| formula | symmetry | method | result | measured |
|---|---|---|---|---|
| wakefieldite (O4VY) | - | GLLB-SC | computed band-gap energy 4.91 eV | optical gap = 4.0 eV (approximate absorption edge) |
| Ge2Pd3SiTaTi2 | Pm, monoclinic | PBEsol | ΔE_f -0.70 eV/atom | - |